DFT results

When TaPd7 (space group Fm-3m) is calculated with PBEsol+SOC, the electronic density of states near the Fermi level (within about 0.2 eV) is 0.811 states/eV per atom. We ran r²SCAN on NbWAl6 (space group Cmmm) and found that its E_form is -0.31 eV per atom. When Cu3Pb (space group Pmmn) is calculated with r²SCAN, the ρ is 10.56 g/cm³, the average distance from each atom to its closest neighbor is 2.558 Å, the length of lattice vector a is 4.179 Å, the cell parameter along the b axis is 5.403 Å, the c is 5.544 Å and the avg. NN distance at the Pb site (12 neighbors) is 2.943 Å. When HfZrSnS3Se3 (space group Cm) is calculated with rev-vdW-DF2, the E_form is -1.13 eV per atom. We ran MS-B86bl on TaPtSe4 (space group C2/c) (remark: doubtful: it includes the strain energy of another functional's geometry) and found that its E_form is -0.40 eV per atom. We ran HSE on BePb3Te3S (space group R3m) and found that its theoretical smallest valence-to-conduction band gap at the same k-point is 1.472 eV and its harmonic mean of the directional hole effective masses is 0.359 m₀. When CdHgZn2Te4 (space group Amm2) (ordered Cm structure with 46% unlike-atom pairs) is calculated with PBEsol+D3(BJ) (remark: doubtful: it includes the strain energy of another functional's geometry), the energy relative to the Pm ordering with 46% unlike pairs is 6.288 meV per atom. When Cs2MgH4 (space group I4/mmm) is calculated with DFT-LDA, the E_form is -0.40 eV per atom.